DFT results

CaCrO4·H2O [Pbca] | DFT-r2SCAN | shear modulus of elasticity: 28 GPa | Young's modulus of elasticity: 71 GPa
Sr₃Ru₂O₉ (strontium ruthenium oxide) [P1̄] | DFT-r2SCAN | shear modulus of elasticity: 30 GPa | Young's modulus of elasticity: 77 GPa